Calculated properties

C15H13ClO5 [P-1]; r2SCAN+rVV10; valence-band separation Ev1 − Ev2: 0.29 eV
Fr2LiDyI6 [Fm-3m]; r2SCAN+rVV10; valence-band separation Ev1 − Ev2: 0.00 eV
BaNbO2N [P4/mmm]; r²SCAN; valence-band separation Ev1 − Ev2: 0.36 eV
Tl5Te2Cl [I4/mcm]; r2SCAN+rVV10; valence-band separation Ev1 − Ev2: 0.21 eV